## Si-Si bond oxidation by peracetic acid in water (Si cluster model Si(OH)₃-SiH₂F), with 3 extra water molecules treated explicitly, 1 mol L⁻¹ etchant, oxidation via a multistep mechanism
ωB97M-V/C-PCM//B3LYP-D4 results
remark: this method missed its lab check
reactant-complex free energy at 25 °C, referenced to the free reactants: 16.1 kJ/mol
ΔG of the pre-cleavage intermediate measured from the separated reactants at 25 °C: 40.7 kJ/mol
Gibbs free energy change from the free reactants to the second transition state (Si–O bond forms as the Si–Si and O–O bonds break) at 25 °C: 63.2 kJ/mol
ΔG of the product complex vs. separated reactants (25 °C): -567.3 kJ/mol

## aqueous cleavage of the Si-C bond of SiF3-CH2SiH3 (a cluster model of SiC or SiCO) by F⁻ with NH4⁺, 3 additional explicit water molecules, 1 M preassociated etchant, associative pathway
B3LYP-D4/C-PCM results
remark: this method missed its lab check
ΔG(lower → upper point) at T = 25 °C using the barrier-determining pair from ωB97M-V: 138.9 kJ/mol

## molybdenum monocarbide (MoC) (P-6m2), vacancy-assisted Y migration, Mo sublattice, paired with V_Mo, rich limits at the elemental references or the onset of spontaneous vacancy formation, other compounds not considered
optB86b-vdW on r2SCAN geometries results
remark: the same calculation in r2SCAN missed its lab check; diffusion in real samples may be far faster
diffusion activation energy at the equilibrium vacancy concentration under Mo-rich conditions: 8.44 eV
diffusion activation energy at the equilibrium vacancy concentration under C-rich conditions: 7.98 eV

## F-43m AlP with [S_P] = 1.5×10²¹ cm⁻³ (6.25% of P sites), non-SOC calculation, ordered array of neutral impurities, host at its undoped r2SCAN lattice constants
DFT (r2SCAN) results
remark: not checked against measurements
electron Fermi energy (E_F − E_c) with the donors replaced by host atoms and their electrons compensated by jellium: 0.521 eV

## w-aluminum nitride, defect pair of a S dopant on a N site and a Ge dopant on an Al site, defect charge of 0
DFT (r2SCAN) results
QTAIM charge of a single N atom 5.6 Å away from the defect centre: -2.42 e

## amorphous oxide of In and Ga in the atomic ratio 1:2, In atom (bonded to 5 O; to 6 O without the defect; 2.37 Å from the defect) at an O vacancy (charge +2; the missing O was bonded to 3 In and 1 Ga; nearest metals Ga at 2.3 Å, In at 2.3 Å, In at 2.4 Å, In at 2.7 Å and Ga at 2.9 Å)
DFT (r2SCAN) results
remark: such values missed their lab check, which had only other elements; a learned potential made the glass
indium-115 quadrupolar coupling C_Q: 237 MHz
EFG tensor asymmetry: 0.52

## cubic STO, Nb dopant on a Sr site
DD-RSH-CAM results
remark: a further charge may be stable
maximum stable charge state: 3 e
lowest stable charge state q: 0.00 e

## the reaction Ru(cyclo[C(C(CH3)2)CHCHC(CH3)CHCH])(chd)* → Ru(chd)* + cyclo[C(C(CH3)2)CHCHC(CH3)CHCH]* on Ru(10-11), chd: 1,3-cyclohexadiene
RPBE//rev-vdW-DF2 results
remark: an adsorbate's ring lies on the surface, and has nearly left its metal; the saddle has no imaginary mode on a rigid slab; the barrier may be too low, as DFT didn't follow the whole path
intrinsic activation energy of the surface step, from the adsorbed reactant: 0.56 eV

## interstitial Ge in amorphous TiO₂, in charge state +4, E_F = (E_VBM + E_CBM)/2, averaged over the most favourable site per cell
r2SCAN+rVV10 on r2SCAN geometries results
remark: not checked against measurements; a learned potential made the glass
heat of solution relative to bulk Ge: -3.49 eV
solution energy with a gas-phase Ge atom as reference: -7.55 eV

## the reaction Hf(CH3O)(MeCp)2(CH3)(g) + SiH3CH3(g) → HfSi(s) + 2 cyclo[C(CH2)CHCHCHCH](g) + HCHO(g) + 2 H2(g) + 2 CH4(g)
RPBE//rev-vdW-DF2 results
remark: this method missed its lab check, putting depositions too far uphill
reaction energy (electronic): 3.67 eV
thermodynamic driving force as ΔG of reaction at 200 °C, each gas at 1 bar: 0.07 eV
thermodynamic driving force as ΔG of reaction at 300 °C, each gas at 1 bar: -0.59 eV
thermodynamic driving force as ΔG of reaction at 400 °C, each gas at 1 bar: -1.24 eV

## the intermediate in the aqueous cleavage of the In-O bond of In(OH)2(H2O)-OIn(OH)2(H2O) (a cluster model of In2O3) by H2SO4, 3 further explicit waters, etchant at 1 mol/L, its parts already together, a path on which the metal first binds the new group; at this point: with the bond whole and a new group other than water on the metal
B3LYP-D4/C-PCM results
In–O distance to the leaving group: 2.172 Å

## bixbyite indium(III) oxide, defect pair of a missing In atom and a Mg dopant on an In site, on In bonded to 6 O at 2.18 Å on average and In bonded to 6 O at 2.19 Å on average, magnetization 2 μB per cell at charge 0 and 1 μB per cell at charge -1
HISS results
remark: the carrier changes its orbital on the way; one vibration describes it poorly; the host also self-traps holes; such barriers missed their lab check, and real ones can be far lower
E_b (Marcus), hole capture, q = -1: 0.01 eV

## 2H-tungsten diselenide (P6₃/mmc), Mo at an interstitial site
hybrid DFT (HSE06) results
remark: a lower state may be missing; a charge may not be stable; this method missed its lab check
maximum stable charge state: 3 e
lowest stable charge state q: -1 e

## initially bare Al(100), then modified (added F: 0.8 per nm²), recoil ejection of AlF from the surface, kick along the outward normal to the group AlF as a whole with ligands that it shared with its neighbours, which has 8 Al-Al and 1 F-Al bonds to the surface and whose Al lies 1.16 Å below the highest atom, 1.27 nm² cell at 0 K, one trajectory after a recoil of 3.124 eV
r2SCAN molecular dynamics results
ΔE_pot(t = 15.23 fs): 0.46 eV
ΔE_pot(t = 30.71 fs): 0.93 eV
ΔE_pot(t = 48.32 fs): 1.31 eV
ΔE_pot(t = 68.95 fs): 1.63 eV
ΔE_pot(t = 90.76 fs): 1.86 eV
ΔE_pot(t = 121.82 fs): 2.17 eV

## rutile titanium dioxide, Co dopant on a Ti site, charge 0, spin 1/2, about C1 symmetry, nucleus: Co with 6 O at 1.85 to 1.91 Å, part of the defect and with the most spin
DD-PBE0 on HSE06 geometries results
remark: a lower, rearranged state exists
∫(ρ↑ − ρ↓) dV over the atom's Voronoi cell: 0.880 electrons

## carbon (C) (Fd-3m), defect pair of S on a lattice site and B on a lattice site, charge +1, atom: S with 3 C at 1.70 Å and 1 B at 1.72 Å, part of the defect
r2SCAN ΔSCF results
remark: such values missed their lab check, which had only other elements; one k-point can split like atoms by about 0.3 eV
S 2p XPS chemical shift vs. S on the C site (q = +2): -1.82 eV
S 2p initial-state CLS vs. S_C (q = +2): -1.95 eV
final-state contribution to the S 2p core-level shift relative to S on the C site in charge state +2: 0.13 eV

## gaseous RuCpEt, name: (cyclopentadienyl)(ethyl)ruthenium
CCSD(T)//ωB97X-D3(BJ) results
remark: not checked against measurements
VIE: 6.89 eV
adiabatic ionization energy (AIE): 6.61 eV
vertical EA: 0.21 eV
AEA: 0.49 eV
anion VDE: 0.61 eV

## vanadium (V) (Im-3m), diffusion of interstitial F, at 1 bar F₂, assuming a dilute solution and no compound formation
RPBE + harmonic transition-state theory on rescaled r2SCAN geometries and vibrations results
remark: not checked against measurements; run without spin, though r2SCAN would give the crystal moments; beyond the dilute limit, so only a formal value
log10 permeability in atoms/(m·s) at 100 °C: 31.7
log10 permeability in atoms/(m·s) at 400 °C: 25.5
log10 permeability in atoms/(m·s) at 800 °C: 22.7

## α-quartz silica (P3₂21), Os dopant on a Si site, charge +2, spin 1, about C2 symmetry, nucleus: O with 1 Si at 1.72 Å and 1 Os at 1.77 Å, 1.77 Å from the atom with the most spin, mean of 2 alike
DD-PBE0 on HSE06 geometries results
remark: the ground state is unsure
¹⁷O Fermi contact term: -13.0 MHz
¹⁷O anisotropic hfi parameter (A∥ − a)/2: 9.47 MHz
¹⁷O quadrupole coupling constant: -6.26 MHz
∫(ρ↑ − ρ↓) dV over the atom's Voronoi cell: 0.175 electrons

## gas-phase dissociation TeH(OtBu) → Te(OtBu) + H
ωB97M-V//ωB97X-D3(BJ) results
remark: not checked against measurements
bond dissociation energy at 0 K: 2.57 eV

## HCl/Si-terminated CoSi₂(111) with an N precoverage of 5.4 nm⁻², surface cell area 1.12 nm²
RPBE//rev-vdW-DF2 results
remark: the same calculation in rev-vdW-DF2 missed its lab check on clean surfaces; the surface itself rearranges; the layer rearranges into a lower form than its reference; an adsorbed state may be short-lived; only a state on top of the layer, and a chemisorbed one may have been missed; may include a further rebuilding of the surface; the layer is metastable
adsorption energy, with more negative values meaning stronger binding: 0.01 eV

## amorphous oxide of In and Zn in the atomic ratio 1:3, Zn atom (bonded to 4 O; 2.87 Å from the defect) at an O vacancy with one H 3.9 Å away (charge -1; as H on metal; the missing O was bonded to 1 In and 3 Zn; the metals nearest to the vacant site are Zn at 1.5 Å, Zn at 1.7 Å, Zn at 1.8 Å, Zn at 2.6 Å and Zn at 2.9 Å)
LAK on r2SCAN geometries results
remark: such values missed their lab check; a learned potential made the glass; metals trap two of the electrons, and in HSE06 such forms are almost never as stable as charge +1
⁶⁷Zn quadrupolar coupling constant C_Q: -21.0 MHz

## rhombohedral aluminium fluoride, Se dopant on a F site
DD-RSH-CAM results
nearest-neighbour Se–F distance, charge state +1: 1.90 Å
off-centre displacement of the Se atom at charge +1: 1.17 Å
nearest-neighbour Se–Al distance, charge state 0: 2.31 Å
off-centre displacement of the Se atom at charge 0: 0.95 Å
nearest-neighbour Se–Al distance, charge state -1: 2.24 Å
off-centre displacement of the Se atom at charge -1: 0.96 Å

## HF-mediated oxidation of the Ge-H linkage of cluster Ge(SiH₃)₃-H (SiGe model) by H₂O₂ in H2O, 1 mol dm⁻³ preassociated etchant, 3 further water molecules treated explicitly, oxidation in one elementary step
ωB97M-V/C-PCM//B3LYP-D4 results
remark: this method missed its lab check; B3LYP-D4 and ωB97M-V disagree, so the saddle may be misplaced; probably too high, as this functional overestimates saddles with a long O-O bond; ωB97M-V's barriers for Ge and SiGe are far above those from measured etch rates
Gibbs free energy of activation ΔG‡ at 25 °C for the greatest climb from the reactants or any previously reached minimum: 154.2 kJ/mol
log10 of the reaction rate per bond in 1/s from the Eyring equation at 25 °C with the preassociated etchant complex at 1 M: -14.2

## nickel monosilicide (NiSi) (Pnma), C at an interstitial site, other low-energy configuration (not the ground-state site), C next to 4 Si and 2 Ni, Ni host atoms pushed off lattice sites, d = 0.78 Å to nearest ideal Ni site
DFT (r2SCAN) results
partial charge on carbon from Bader analysis: -2.17 e
volume of the C atom's Bader basin: 12.6 Å^3

## Si(100)-(2×1):Br with one Br per dimer Si atom, one impact of a neutral 50 eV Ar atom, incident at 30° from the normal, on a line that passes 1.79 Å from Br 2.1 Å above the top and 1.40 Å from Si at the top, slab at 0 K, depths below the host's highest atom, negative above it
r2SCAN molecular dynamics results
remark: one trajectory, not a mean
depth of the impinging particle after 0.8 fs of simulation time: -5.95 Å
depth of the impinging particle after 5 fs of simulation time: -5.39 Å
depth of the impinging particle after 9.2 fs of simulation time: -4.83 Å
depth of the impinging particle after 13.4 fs of simulation time: -4.27 Å
depth of the impinging particle after 17.7 fs of simulation time: -3.72 Å
depth of the impinging particle after 22.2 fs of simulation time: -3.21 Å

## sapphire (aluminum oxide), defect pair of a missing O atom and a S dopant on an O site, at the energy minimum of the migration path
hybrid DFT (HSE06) results
remark: a rival form or path lies close; not checked against measurements
lowest eigenvalue of the elastic dipole tensor in charge state 0 (positive for lattice expansion): 14.2 eV
median of the three elastic dipole tensor eigenvalues for the defect with charge 0 (positive when the crystal tends to expand): 17.9 eV
maximum eigenvalue of the elastic dipole tensor P_ij for q = 0 (positive = expansive): 27.8 eV

## amorphous Ga₂O₃ (a-Ga₂O₃), O atom (bonded to 3 Ga; 3.68 Å from the defect) at interstitial H (charge +1; as a hydroxyl; nearest metals Ga at 2.5 Å, Ga at 2.5 Å, Ga at 2.7 Å, Ga at 2.9 Å and Ga at 3.1 Å)
DFT (r2SCAN) results
remark: not checked against measurements; a learned potential made the glass; without the cell's charged background, about 0.2 eV higher per unit of positive charge; with the core hole its sign may differ
initial-state O 1s core-level binding energy shift relative to the O average in the defect-free film: -0.14 eV
initial-state oxygen 1s core-electron binding energy minus that of the same atom without the defect: 0.00 eV

## gallium phosphide (GaP) (P6₃mc), (10-10) cleavage, B4 structure, cut through a 2.22 Å interplanar gap, each side ending in Ga and P atoms
DFT (r2SCAN) results
remark: on a k-mesh that may miss the band edges
computed E_g with the two halves rigidly pulled apart by 1.05 Å: 0.91 eV
computed E_g with the two halves rigidly pulled apart by 1.4 Å: 0.78 eV
computed E_g with the two halves rigidly pulled apart by 1.9 Å: 0.65 eV
computed E_g with the two halves rigidly pulled apart by 2.6 Å: 0.56 eV
computed E_g with the two halves rigidly pulled apart by 3.6 Å: 0.53 eV

## Co grain-boundary diffusion in fcc Rh along the Σ5 (310)[001] symmetric tilt boundary
RPBE results
remark: the same calculation in r2SCAN missed its lab check; may depend on the cell's width
activation enthalpy of diffusion in the [001] direction, including any defect formation enthalpy: 1.82 eV
activation enthalpy of diffusion in the [1-30] direction, including any defect formation enthalpy: 1.42 eV
activation energy in the easiest direction minus the bulk value: -1.79 eV
Q_gb,min − Q_bulk + E_seg: -1.92 eV

## cleavage of the Si-N bond in Si(NHSiH₃)₂(NH₂)-NHSiH₃ (Si3N4 cluster model) by aqueous F⁻ in the presence of NH₄⁺, 3 additional explicit water molecules, 1 M preassociated etchant, associative pathway
LC-ωPBE-D3(BJ)/SMD//B3LYP-D4 results
remark: this method missed its lab check; in ωB97M-V/SMD it lies below a neighboring minimum, so is no barrier from that side
relative Gibbs energy of TS2 (hydrogen transfer, 25 °C, separated reactants as zero): 34.6 kJ/mol

## Ir(EtCp) adsorbed on Ir(100)
rev-vdW-DF2 results
net charge of the adsorbed species by Bader analysis: 0.29 e
ΔΦ upon adsorption (1 adsorbate per 1.19 nm²): -1.27 eV
largest harmonic frequency of the adsorbed species: 3159 cm^-1